Computed values

Task: estimate the r2SCAN, quasi-harmonic to first order result for intermetallic ScPdZn (Cmcm).
Answer: direction-averaged linear expansion coefficient αL(300 K) computed with the r2SCAN functional 11.9 10⁻⁶/K, mean linear CTE (300–1000 K, r2SCAN) 12.4 10⁻⁶/K, thermodynamic Gruneisen parameter γth at T = 300 K from the r2SCAN meta-GGA 1.69 and r2SCAN thermal pressure coefficient at 300 K 3.97 MPa/K

Task: estimate the r2SCAN, quasi-harmonic to first order result for the barium chromium oxide BaCr₂O₄ (Pmmn).
Answer: direction-averaged linear expansion coefficient αL(300 K) computed with the r2SCAN functional 6.5 10⁻⁶/K, mean linear CTE (300–1000 K, r2SCAN) 7.8 10⁻⁶/K, thermodynamic Gruneisen parameter γth at T = 300 K from the r2SCAN meta-GGA 1.03 and r2SCAN thermal pressure coefficient at 300 K 2.44 MPa/K

Task: estimate the r2SCAN+rVV10, quasi-harmonic to first order result for the indium telluride In₇Te₁₀ (R32).
Answer: direction-averaged linear expansion coefficient αL(300 K) computed with the r2SCAN functional 8.5 10⁻⁶/K, mean linear CTE (300–1000 K, r2SCAN) 8.7 10⁻⁶/K, thermodynamic Gruneisen parameter γth at T = 300 K from the r2SCAN meta-GGA 0.45 and r2SCAN thermal pressure coefficient at 300 K 0.50 MPa/K